With CCSD(T)//ωB97X-D3(BJ), we obtain for the gas-phase dissociative ionization e⁻ + Sn(SiH3)3 → Sn(SiH3)2 + SiH3⁺ + 2 e⁻ (remark: not checked against measurements) a thermochemical threshold energy at 0 K of 10.05 eV.
With rev-vdW-DF2//r²SCAN+rVV10, we obtain for the reaction O-H* + HfI4 → O-HfI3* + HI on amorphous Al2O3 with 7.2×10¹⁴ OH/cm² (1.11 nm² periodic slab model) (remark: not checked against measurements; one patch of a glass that a learned potential made; other bonds change too; the slab has a lower form) a reaction energy (from the separated reactants to the adsorbed products) of -1.23 eV, a reaction energy (from the separated reactants to the separated products) of -0.81 eV and a desorption energy of the gaseous product of 0.42 eV.
Calculations on the etch step (*NH)2(*O)SiF + HCl(g) → (*NH)2SiClF + *OH (HCl breaking the Si-O back bond; NH in place of two of the site's O neighbours) on α-cristobalite SiO2(101) with 4.9 single silanols per nm² (1.63 nm² cell) with r²SCAN+rVV10 (remark: this method missed its lab check on barriers) yield an activation barrier (from the adsorbed state) of 1.98 eV, a transition-state energy (relative to the separated reactants) of 1.48 eV and a reverse barrier of 1.09 eV.
Calculations on solid Zr(C5Me5)(BH4)3 (molecular solid, P-1, 2 f.u. per primitive cell) with rev-vdW-DF2 yield a mean Zr-C bond length of 2.514 Å, a mean Zr-B bond length of 2.365 Å, a shortest intermolecular B-H contact of 2.88 Å, a shortest intermolecular H-H contact of 2.18 Å and a shortest intermolecular C-H contact of 2.90 Å.
With PBEsol, we obtain for a pair made of H in an interstitial position and H in an interstitial position in tungstenite (WS2) (space group P63/mmc, hexagonal) (2H polytype, at the measured lattice, charge 0, C2h symmetry) a bond length H-H (at the defect) of 0.779 Å.
With LAK on r²SCAN geometries, we obtain for an O atom (bonded to 2 In and 1 Ga; 2.69 Å from the defect) at an O vacancy holding one H (charge +1; as H on metal; the missing O was bonded to 1 In, 1 Ga and 2 Zn; nearest metals Ga at 1.9 Å, Zn at 2.0 Å, In at 2.3 Å, Zn at 2.6 Å and Ga at 3.5 Å) in low-density amorphous InGaZnO4 (5.53 g/cm³) (remark: such values missed their lab check; a learned potential made the glass) a quadrupole coupling C_Q of ¹⁷O of 4.26 MHz.
Calculations on the aqueous conversion of [B(HO2)(OH)3]⁻ (tetrahedral, singlet, ligand bound by 1 O, protonated at O) to [B(O2)(OH)2]⁻ (tetrahedral, singlet, ligand bound by 2 O) (balanced by liquid water; ligand, in any protonation state: peroxide) with ωB97M-V/SMD//B3LYP-D4 with no outer waters (remark: not checked against measurements) yield a standard Gibbs energy change at 25 °C of 15.4 kJ/mol.
With r²SCAN+rVV10, we obtain for a C atom (bonded to 2 H, N and C; one of 4 alike) of intact adsorbed Hf(NEtMe)4 on hydroxylated monoclinic HfO2(-111), with 2.3 terminal OH and 2.3 bridging OH per nm² (coverage 0.76 per nm²) a shortest bond length C-H of 1.08 Å, a longest bond length C-H of 1.10 Å, a bond length C-N of 1.46 Å, a bond length C-C of 1.53 Å and a height above the adsorbate-free surface's top heavy atom of 4.2 Å.
Calculations on tricarbonyl(trimethylenemethane)ruthenium adsorbed on a full inhibitor layer of C6H6 (bound by C6H6 → C6H6*; 2.5 per nm²) on Ru(0001) (clean surface) (1.57 nm² periodic slab model) with r²SCAN+rVV10 yield a shortest distance from the molecule's O to an inhibitor's H of 2.51 Å, a height of the precursor's Ru above the undisturbed layer's top heavy atom of 3.6 Å and a net Bader charge of the adsorbed molecule of -0.03 e.
Calculations on gaseous AsEt (name: ethylarsenic) with B2GP-PLYP-D3(BJ)//ωB97X-D3(BJ) (remark: not checked against measurements) yield a vertical ionization energy of 8.50 eV, a vertical electron affinity of 0.67 eV, an adiabatic electron affinity of 0.74 eV and an anion vertical detachment energy of 0.72 eV.
Calculations on a Si monovacancy in sinoite (Si2N2O) (charge +1, spin 1/2, about C1 symmetry, nucleus: N with 2 N at 1.29 to 1.31 Å, part of the defect, 2.8 Å from the atom with the most spin) with r²SCAN on HSE06 geometries (remark: the state is in doubt; in a test radical the isotropic part was over 25% off the all-electron value) yield an isotropic ¹⁴N hyperfine coupling a of 1.04 MHz and an axial ¹⁴N hyperfine coupling b (A∥ = a + 2b) of 0.21 MHz.
With r2SCAN, we obtain for an O atom (bonded to 1 In and 2 Ga; 2.74 Å from the defect) at interstitial H (charge -1; as H on metal; nearest metals Ga at 1.6 Å, Ga at 2.6 Å, Ga at 3.1 Å, Ga at 3.2 Å and Ga at 3.3 Å) in a-InGaO (In:Ga = 1:5) (remark: such values missed their lab check; a learned potential made the glass; usually not the lowest form at this charge) a quadrupole coupling C_Q of ¹⁷O of 4.47 MHz and a field-gradient asymmetry η of 0.12.
With r²SCAN+rVV10, we obtain for O3(ads) on clean Cu(111) (coverage 1.14 per nm², reacted: split into O2 (on Cu) and O (on Cu), 1 O-O bond opened) (remark: this method missed its lab check; other products may be lower) a reactive adsorption energy from the gas (negative if exothermic) of -4.71 eV.
With r²SCAN + SOC, we obtain for Na2HgPb (space group Cmcm, orthorhombic) (structure relaxed with r2SCAN, axes chosen so that a > b > c) a mean Fermi velocity of 4.24 ×10⁵ m/s.
Calculations on MgO in the rock-salt structure ((111) film at 0% biaxial strain, space group Fm-3m, pseudocubic axes a ≤ b ≤ c) with PBEsol (remark: not checked against measurements) yield a lattice constant a of 4.211 Å, a lattice constant b of 4.211 Å, a lattice constant c of 4.211 Å and a volume per formula unit of 18.66 Å³.
With RPBE//rev-vdW-DF2, we obtain for *MoOBr3 → *MoBr3 + *O over Mo(321) (remark: further bonds break past the saddle; the top lies below the separated reactants or products) an activation barrier from the adsorbed reactant of 0.29 eV.